DFT results

We ran r2SCAN meta-GGA on Pd_Cd in zincblende CdS and found that its Bader charge on Pd for defect charge state q = +1 is 0.57 e, its Bader charge on Pd for defect charge state q = 0 is 0.50 e and its Bader charge on Pd for defect charge state q = -1 is 0.31 e.
We ran r2SCAN meta-GGA on Pd_i in beta-MoSi2 (space group P6_222) (remark: may be far off, from a poor partition) and found that its Bader charge on Pd for defect charge state q = 0 is -2.51 e.
When Pd on B's site in BN (space group F-43m) is calculated with r2SCAN meta-GGA (remark: this charge state isn't settled), the Bader charge on Pd for defect charge state q = +1 is 0.93 e.
When a top Pd atom (originally bonded to 4 Cl) carrying 2 CF3COO (the surface has 2 Cl fewer) on α-PdCl2(110) (1.55 nm² cell) is calculated with r2SCAN+rVV10, the Pd Bader charge is 0.86 e, the total Bader charge of the ligands is -1.12 e, the outward relaxation of the Pd atom is 0.93 Å, the shortest bond distance from the Pd atom to the surface is 2.29 Å and the CN of Pd to the surface (remaining bonds, excluding ligands) is 2.